Computed values

Formula & System & Theory & Remark & Infrared intensity per cell for polarization perpendicular to the surface [km/mol] \\
\hline
(2×1) Si(001) with H termination everywhere else & band of the symmetric Si-H stretch of SiH3 bonded to Si (one mode per cell) at the reacting site after the step Si2H6(g) → SiH3* + SiH3* (at the two atoms of one dimer (bare Si and bare C)), 2.4 nm² cell & rev-vdW-DF2 & not checked against measurements; the product may have lower forms & 4.2 \\
α-cristobalite SiO2(101) with 4.9 single silanols per nm² & band of the O-H stretch of weakly hydrogen-bonded OH bonded to Si (the lower in wavenumber of 2 such; one mode per cell) at the reacting site before the step Hf-O-H* + AlMe3 → Hf-O-AlMe2* + CH4 (earlier: HfCl4 binds at O-H and loses Cl as HCl, then H2O replaces the grafted group's Cl with OH, releasing HCl (three times)), 1.6 nm² cell & GGA-PBEsol & not checked against measurements & 14 \\